| compound | space group | method | result |
|---|---|---|---|
| ScAgS2 | P-3m1 | r²SCAN | minimum Sc–S interatomic distance 2.59 Å; minimum Ag–S interatomic distance 2.78 Å |
| GaNiAgF6 | P-31c | r²SCAN+U | minimum Ga–F interatomic distance 1.90 Å; minimum Ni–F interatomic distance 2.01 Å; minimum Ag–F interatomic distance 2.46 Å |
| CdI2-type VCl2 | - | r²SCAN+U+rVV10 | minimum V–Cl interatomic distance 2.49 Å |
| Cd4Te2SeS | I-42m | r²SCAN+rVV10 | minimum Cd–S interatomic distance 2.57 Å; minimum Cd–Se interatomic distance 2.68 Å; minimum Cd–Te interatomic distance 2.79 Å |
| NaMnSi2O6 | C2/c | r²SCAN+U | minimum Si–O interatomic distance 1.60 Å; minimum Mn–O interatomic distance 1.91 Å; minimum Na–O interatomic distance 2.32 Å |
| YbCs2Cl4 | I4/mmm | r²SCAN+rVV10 | minimum Yb–Cl interatomic distance 2.66 Å; minimum Cs–Cl interatomic distance 3.40 Å |
| Ca3Rh2Ge3O12 | Ia-3d | r²SCAN | minimum Ge–O interatomic distance 1.77 Å; minimum Rh–O interatomic distance 2.05 Å; minimum Ca–O interatomic distance 2.39 Å |
| Nb3CaO6 | Immm | r²SCAN | minimum Nb–O interatomic distance 2.00 Å; minimum Ca–O interatomic distance 2.32 Å |
| Li2SnO6H6 | P21/c | r²SCAN | minimum O–H interatomic distance 0.97 Å; minimum Li–O interatomic distance 1.92 Å; minimum Sn–O interatomic distance 2.05 Å |
| LiK2BO3 | C2 | r²SCAN | minimum B–O interatomic distance 1.37 Å; minimum Li–O interatomic distance 1.91 Å; minimum K–O interatomic distance 2.59 Å |
| La2GeMoO8 | I-4 | r²SCAN | minimum Mo–O interatomic distance 1.77 Å; minimum Ge–O interatomic distance 1.78 Å; minimum La–O interatomic distance 2.50 Å |
| K2Mg(H2P2O7)2·2H2O | P-1 | r²SCAN | minimum H–O interatomic distance 0.98 Å; minimum P–O interatomic distance 1.50 Å; minimum Mg–O interatomic distance 2.05 Å; minimum K–O interatomic distance 2.77 Å |
| TaCrBa2O6 | P63/mmc | r²SCAN+U | minimum Ta–O interatomic distance 1.95 Å; minimum Cr–O interatomic distance 1.96 Å; minimum Ba–O interatomic distance 2.74 Å |
| Sn2IF3 | Cmcm | r²SCAN | minimum Sn–F interatomic distance 2.13 Å; minimum Sn–I interatomic distance 3.52 Å |
| Ce2Br5 | P21/m | r²SCAN+U | minimum Ce–Br interatomic distance 3.00 Å |
| SiAsS3 | C2/m | r²SCAN+rVV10 | minimum Si–S interatomic distance 2.12 Å; minimum As–S interatomic distance 2.54 Å |